Q: What does LAK on r²SCAN geometries give for an O atom (bonded to 2 Ga and 2 Zn; 3.04 Å from the defect) at an O vacancy holding one H (charge +1; as H on metal; the missing O was bonded to 2 Ga and 1 Zn; nearest metals Zn at 1.9 Å, Ga at 2.0 Å, Ga at 2.4 Å, Zn at 3.2 Å and Ga at 3.3 Å) in amorphous Ga-Zn oxide (Ga:Zn = 1:2) (remark: such values missed their lab check; a learned potential made the glass; the sign means little, as η is near 1)?
A: The quadrupole coupling C_Q of ¹⁷O is -1.93 MHz.

Task: estimate the LAK on r²SCAN geometries result for an O atom (bonded to 3 Ga; 3.01 Å from the defect) at an O vacancy (charge 0; the missing O was bonded to 2 Ga and 1 Zn; nearest metals Zn at 1.6 Å, Ga at 1.7 Å, Ga at 1.7 Å, Ga at 3.2 Å and Ga at 3.7 Å) in Ga-Zn-O in the amorphous phase (Ga:Zn at. ratio 5:1) (remark: such values missed their lab check; a learned potential made the glass).
Answer: quadrupole coupling C_Q of ¹⁷O 6.08 MHz

Q: What does HSE06 on r²SCAN geometries give for an O atom (bonded to 3 In and 1 Zn; 3.48 Å from the defect) at interstitial H (charge -1; as a hydroxyl; nearest metals Zn at 2.4 Å, Zn at 2.6 Å, In at 2.7 Å, In at 2.8 Å and In at 2.8 Å) in In-Zn-O in the amorphous phase (In:Zn at. ratio 2:1) (remark: such values missed their lab check; a learned potential made the glass; it may ionize in a larger cell; metals trap two of the electrons, and in HSE06 such forms are almost never as stable as charge +1)?
A: The quadrupole coupling C_Q of ¹⁷O is -1.51 MHz.

Task: estimate the LAK on r²SCAN geometries result for an O atom (bonded to 3 Ga at 1.86 to 1.88 Å) in amorphous multicomponent oxide with In, Ga and Zn cations in a mole ratio of 1:4:1 (pristine, quenched model 5) (remark: such values missed their lab check; a learned potential made the glass).
Answer: quadrupole coupling C_Q of ¹⁷O 5.32 MHz

Task: estimate the r²SCAN result for an O atom (bonded to 3 Ga; 2.44 Å from the defect) at an O vacancy (charge 0; the missing O was bonded to 1 Ga and 3 Zn; nearest metals Zn at 1.2 Å, Ga at 1.4 Å, Zn at 3.0 Å, Zn at 3.2 Å and Ga at 3.2 Å) in amorphous multicomponent oxide with In, Ga and Zn cations in a mole ratio of 1:3:2 (remark: such values missed their lab check; a learned potential made the glass; includes a lasting rearrangement of the glass).
Answer: quadrupole coupling C_Q of ¹⁷O 4.65 MHz and field-gradient asymmetry η 0.58

Q: What does r²SCAN give for an O atom (bonded to 2 In and 2 Zn; 3.08 Å from the defect) at interstitial H (charge -1; as H on metal; nearest metals Zn at 1.6 Å, Zn at 1.7 Å, In at 2.8 Å, Zn at 2.8 Å and Zn at 3.3 Å) in In-Zn-O in the amorphous phase (In:Zn at. ratio 1:2) (remark: such values missed their lab check; a learned potential made the glass; usually not the lowest form at this charge)?
A: The quadrupole coupling C_Q of ¹⁷O is 2.96 MHz and the field-gradient asymmetry η is 0.76.

Q: What does HSE06 on r²SCAN geometries give for an O atom (bonded to 3 In and 1 Zn; 3.84 Å from the defect) at interstitial H (charge -1; as H on metal; nearest metals In at 1.8 Å, In at 1.9 Å, In at 2.1 Å, Zn at 3.1 Å and In at 3.4 Å) in In-Zn-O in the amorphous phase (In:Zn at. ratio 5:1) (remark: such values missed their lab check; a learned potential made the glass; the structure isn't a minimum in HSE06; usually not the lowest form at this charge; the sign means little, as η is near 1)?
A: The quadrupole coupling C_Q of ¹⁷O is -2.05 MHz.

Task: estimate the r²SCAN with semicore states result for an O atom (bonded to 3 Ga at 1.85 to 2.05 Å) in amorphous multicomponent oxide with In, Ga and Zn cations in a mole ratio of 1:2:1 (pristine, quenched model 8) (remark: such values missed their lab check; a learned potential made the glass).
Answer: quadrupole coupling C_Q of ¹⁷O 5.91 MHz

Task: estimate the LAK on r²SCAN geometries result for an O atom (bonded to 2 In and 2 Zn; 3.91 Å from the defect) at interstitial H (charge +1; as a hydroxyl; nearest metals Zn at 2.4 Å, In at 2.5 Å, Zn at 2.7 Å, In at 2.8 Å and Ga at 2.8 Å) in amorphous multicomponent oxide with In, Ga and Zn cations in a mole ratio of 3:1:2 (remark: such values missed their lab check; a learned potential made the glass).
Answer: quadrupole coupling C_Q of ¹⁷O 1.45 MHz

Q: What does r²SCAN give for an O atom (bonded to 1 In and 3 Zn; 3.46 Å from the defect) at an O vacancy holding two H (charge 0; as two H on metals; the missing O was bonded to 1 Ga and 3 Zn; nearest metals Zn at 1.9 Å, Zn at 2.0 Å, Zn at 2.5 Å, Ga at 3.2 Å and Zn at 3.3 Å) in amorphous multicomponent oxide with In, Ga and Zn cations in a mole ratio of 2:1:3 (remark: such values missed their lab check; a learned potential made the glass)?
A: The quadrupole coupling C_Q of ¹⁷O is 1.29 MHz and the field-gradient asymmetry η is 0.71.

Q: What does LAK on r²SCAN geometries give for an O atom (bonded to 1 In, 1 Ga and 1 Zn at 1.82 to 2.23 Å) in amorphous multicomponent oxide with In, Ga and Zn cations in a mole ratio of 3:2:1 (pristine, quenched model 7) (remark: such values missed their lab check; a learned potential made the glass)?
A: The quadrupole coupling C_Q of ¹⁷O is -3.39 MHz.

Task: estimate the r²SCAN result for an O atom (bonded to 3 In and 1 Zn; 3.41 Å from the defect) at interstitial H (charge -1; as H on metal; nearest metals Zn at 1.6 Å, In at 2.0 Å, Zn at 2.4 Å, Zn at 2.7 Å and Zn at 3.1 Å) in In-Zn-O in the amorphous phase (In:Zn at. ratio 1:1) (remark: such values missed their lab check; a learned potential made the glass; usually not the lowest form at this charge; includes a lasting rearrangement of the glass; the sign means little, as η is near 1).
Answer: quadrupole coupling C_Q of ¹⁷O -1.22 MHz and field-gradient asymmetry η 0.99

Q: What does r²SCAN with semicore states give for an O atom (bonded to 1 In, 2 Ga and 1 Zn at 1.88 to 2.42 Å) in amorphous multicomponent oxide with In, Ga and Zn cations in a mole ratio of 2:3:1 (pristine, quenched model 3) (remark: such values missed their lab check; a learned potential made the glass)?
A: The quadrupole coupling C_Q of ¹⁷O is 3.52 MHz.

Task: estimate the r²SCAN result for an O atom (bonded to 1 In and 2 Ga; 1.62 Å from the defect) at an O vacancy holding two H (charge +2; as one H on metal and a hydroxyl; the missing O was bonded to 3 Ga; nearest metals Ga at 1.8 Å, Ga at 2.1 Å, Ga at 2.1 Å, Ga at 3.1 Å and Ga at 3.6 Å) in In-Ga-O in the amorphous phase (In:Ga at. ratio 1:5) (remark: such values missed their lab check; a learned potential made the glass).
Answer: quadrupole coupling C_Q of ¹⁷O 4.00 MHz and field-gradient asymmetry η 0.30

Q: What does LAK on r²SCAN geometries give for an O atom (bonded to 3 In and 1 Ga; 3.62 Å from the defect) at interstitial H (charge -1; as a hydroxyl; nearest metals In at 2.5 Å, In at 2.5 Å, In at 2.6 Å, In at 2.8 Å and In at 3.2 Å) in In-Ga-O in the amorphous phase (In:Ga at. ratio 3:1) (remark: such values missed their lab check; a learned potential made the glass; metals trap two of the electrons, and in HSE06 such forms are almost never as stable as charge +1; includes a lasting rearrangement of the glass; the sign means little, as η is near 1)?
A: The quadrupole coupling C_Q of ¹⁷O is -2.23 MHz.

Task: estimate the r²SCAN with semicore states result for an O atom (bonded to 2 In and 2 Zn at 2.08 to 2.14 Å) in amorphous In-Ga-Zn oxide (In:Ga:Zn = 1:3:6) (defect-free, quenched sample 6) (remark: such values missed their lab check; a learned potential made the glass).
Answer: quadrupole coupling C_Q of ¹⁷O 3.37 MHz

Task: estimate the r²SCAN result for an O atom (bonded to 4 Zn; 3.05 Å from the defect) at an O vacancy holding two H (charge +2; as one H on metal and a hydroxyl; the missing O was bonded to 4 Zn; nearest metals Zn at 1.9 Å, Zn at 1.9 Å, Zn at 2.3 Å, Zn at 2.9 Å and Zn at 3.1 Å) in Ga-Zn-O in the amorphous phase (Ga:Zn at. ratio 1:5) (remark: such values missed their lab check; a learned potential made the glass).
Answer: quadrupole coupling C_Q of ¹⁷O 2.07 MHz and field-gradient asymmetry η 0.84

Q: What does LAK on r²SCAN geometries give for an O atom (bonded to 1 In and 2 Ga; 3.82 Å from the defect) at interstitial H (charge +1; as a hydroxyl; nearest metals Ga at 2.4 Å, In at 2.6 Å, In at 2.7 Å, In at 3.0 Å and Ga at 3.1 Å) in In-Ga-O in the amorphous phase (In:Ga at. ratio 1:2) (remark: such values missed their lab check; a learned potential made the glass)?
A: The quadrupole coupling C_Q of ¹⁷O is 4.87 MHz.

Task: estimate the HSE06 on r²SCAN geometries result for an O atom (bonded to 2 Ga and 1 Zn; 3.34 Å from the defect) at an O vacancy (charge 0; the missing O was bonded to 1 In, 1 Ga and 1 Zn; nearest metals Ga at 1.7 Å, Zn at 1.9 Å, In at 2.4 Å, Zn at 3.0 Å and Zn at 3.5 Å) in amorphous multicomponent oxide with In, Ga and Zn cations in a mole ratio of 4:2:3 (remark: such values missed their lab check; a learned potential made the glass).
Answer: quadrupole coupling C_Q of ¹⁷O 4.78 MHz

Q: What does r²SCAN give for an O atom (bonded to 1 In and 3 Ga; 2.90 Å from the defect) at an O vacancy holding one H (charge +1; as H on metal; the missing O was bonded to 2 In and 2 Ga; nearest metals Ga at 1.8 Å, In at 2.2 Å, Ga at 2.3 Å, In at 2.4 Å and Ga at 3.4 Å) in amorphous In-Ga oxide (In:Ga = 2:1) (remark: such values missed their lab check; a learned potential made the glass; the structure isn't a minimum in HSE06)?
A: The quadrupole coupling C_Q of ¹⁷O is 5.06 MHz and the field-gradient asymmetry η is 0.17.

Q: What does HSE06 on r²SCAN geometries give for an O atom (bonded to 1 Ga and 3 Zn; 2.62 Å from the defect) at interstitial H (charge +1; as a hydroxyl; nearest metals Zn at 2.4 Å, Ga at 2.4 Å, In at 2.4 Å, In at 2.5 Å and Zn at 2.6 Å) in amorphous multicomponent oxide with In, Ga and Zn cations in a mole ratio of 5:1:3 (remark: such values missed their lab check; a learned potential made the glass; the sign means little, as η is near 1)?
A: The quadrupole coupling C_Q of ¹⁷O is 2.88 MHz.

Q: What does LAK on r²SCAN geometries give for an O atom (bonded to 4 In; 3.40 Å from the defect) at an O vacancy holding two H (charge 0; as two H on metals; the missing O was bonded to 1 In, 1 Ga and 1 Zn; nearest metals Ga at 1.7 Å, Zn at 2.1 Å, In at 2.2 Å, Zn at 3.4 Å and Ga at 3.5 Å) in amorphous In-Ga-Zn oxide (In:Ga:Zn = 2:1:2) (remark: such values missed their lab check; a learned potential made the glass)?
A: The quadrupole coupling C_Q of ¹⁷O is -2.33 MHz.

Task: estimate the LAK on r²SCAN geometries result for an O atom (neighbours Ga at 1.94 Å (which has 3 O), In at 2.13 Å (5 O), In at 2.17 Å (6 O); 2.64 Å from the defect) at an O vacancy holding one H (charge -1; as H on metal; the missing O was bonded to 2 In and 2 Ga; nearest metals Ga at 1.9 Å, In at 2.1 Å, In at 2.2 Å, Ga at 2.3 Å and Ga at 3.6 Å) in amorphous In-Ga oxide (In:Ga = 1:1) (remark: such values missed their lab check; a learned potential made the glass; metals trap two of the electrons, and in HSE06 such forms are almost never as stable as charge +1).
Answer: quadrupole coupling C_Q of ¹⁷O 4.89 MHz and field-gradient asymmetry η 0.21

Q: What does r²SCAN give for an O atom (bonded to 1 In and 2 Zn; 3.78 Å from the defect) at an O vacancy holding one H (charge -1; as H on metal; the missing O was bonded to 2 Ga and 1 Zn; nearest metals Ga at 1.5 Å, Ga at 1.5 Å, Zn at 2.0 Å, Zn at 3.8 Å and In at 3.8 Å) in amorphous InGaZnO4 (remark: such values missed their lab check; a learned potential made the glass; metals trap two of the electrons, and in HSE06 such forms are almost never as stable as charge +1)?
A: The quadrupole coupling C_Q of ¹⁷O is 5.02 MHz and the field-gradient asymmetry η is 0.63.

Q: What does HSE06 on r²SCAN geometries give for an O atom (bonded to 1 Ga and 2 Zn; 2.39 Å from the defect) at interstitial H (charge -1; as H on metal; nearest metals Ga at 1.7 Å, Ga at 1.8 Å, Zn at 2.7 Å, Zn at 3.0 Å and Ga at 3.1 Å) in amorphous Ga-Zn oxide (Ga:Zn = 2:1) (remark: such values missed their lab check; a learned potential made the glass; usually not the lowest form at this charge)?
A: The quadrupole coupling C_Q of ¹⁷O is 4.43 MHz.

Q: What does LAK on r²SCAN geometries give for an O atom (bonded to 2 Ga and 2 Zn at 1.88 to 2.22 Å) in Ga-Zn-O in the amorphous phase (Ga:Zn at. ratio 1:1) (pristine, quenched model 4) (remark: such values missed their lab check; a learned potential made the glass)?
A: The quadrupole coupling C_Q of ¹⁷O is -3.10 MHz.

Task: estimate the r²SCAN result for an O atom (bonded to 3 In and 1 Zn; 2.70 Å from the defect) at an O vacancy holding one H (charge +1; as H on metal; the missing O was bonded to 3 In; nearest metals In at 2.1 Å, In at 2.2 Å, In at 2.2 Å, In at 3.0 Å and In at 3.5 Å) in amorphous multicomponent oxide with In, Ga and Zn cations in a mole ratio of 4:1:1 (remark: such values missed their lab check; a learned potential made the glass).
Answer: quadrupole coupling C_Q of ¹⁷O -1.17 MHz and field-gradient asymmetry η 0.59

Q: What does r²SCAN give for an O atom (bonded to 3 Ga; 2.70 Å from the defect) at interstitial H (charge -1; as a hydroxyl; nearest metals Ga at 2.4 Å, Ga at 2.5 Å, Ga at 2.7 Å, Ga at 3.3 Å and Ga at 3.3 Å) in amorphous Ga2O3 (remark: such values missed their lab check; a learned potential made the glass; metals trap two of the electrons; includes a lasting rearrangement of the glass)?
A: The quadrupole coupling C_Q of ¹⁷O is 6.12 MHz and the field-gradient asymmetry η is 0.53.